OsTi2 in P-3m1, No. 164 | r2SCAN | average volume per atom: 15 Å³ per atom
Nb2W4C3Si3 in P3m1, No. 156 | TM | average volume per atom: 13 Å³ per atom
CdGeAsSb in Cc, +1% biaxial strain in the (100) plane | PBEsol | average volume per atom: 28 Å³ per atom
Ti2CuP3 in P-4m2, No. 115 | r²SCAN+SOC | average volume per atom: 14 Å³ per atom
NbCsCl6 in R-3, No. 148, at 2 GPa | HSE06 (remark: doubtful: two programs disagree under PBEsol) | average volume per atom: 27 Å³ per atom
Ag3CrS4 in P-43m, No. 215 | HSE06 (remark: doubtful) | average volume per atom: 28 Å³ per atom
Fe2BaC2 in I4/mmm, No. 139, biaxial ε∥ = +1.5%, (001) plane | PBEsol | average volume per atom: 14 Å³ per atom
In4PAsSb2 in I-42m, No. 121 | LDA | average volume per atom: 30 Å³ per atom
Na2GeClBr3 in Immm, No. 71 | r2SCAN | average volume per atom: 30 Å³ per atom
Ga2Ni4ScY in P-6m2, No. 187 | PBEsol | average volume per atom: 15 Å³ per atom
Mn2W in Fd-3m, No. 227 | r2SCAN | average volume per atom: 12 Å³ per atom
Nb3Li2NaO6 in Cm, No. 8 | PBEsol | average volume per atom: 10 Å³ per atom
LaH2Br in R-3m, No. 166 | r²SCAN+D3(BJ)-ATM | average volume per atom: 19 Å³ per atom
ZnMoSb in I4mm, No. 107 | PET-OMAD-S (machine-learned potential) | average volume per atom: 17 Å³ per atom
Al2AgO3Br in Cm, No. 8 | optB88-vdW | average volume per atom: 15 Å³ per atom
Ti3N in P6322 | BEEF-vdW | average volume per atom: 14 Å³ per atom